Computed values

With r2SCAN+rVV10, we obtain for Ba1 Cd1 S2 (Pnma) a distance to the next valence band of 0.00 eV.